RuTiSr₂O₆ (P4/mmm), strained +4.5% in shear between [100] and [001] / PBE / computed band gap: 0.0 eV